DFT results

We ran RPBE on rescaled r2SCAN geometries on a freestanding 0.69-nm-thick (100)-oriented thin film of tetragonal NbAs (I4₁md) (4-monolayer film, J ∥ [001], 300 K) (remark: not checked against measurements; functionals differ widely on its moments) and found that its percentage of ballistic conductance carried by majority-spin electrons is 51 %.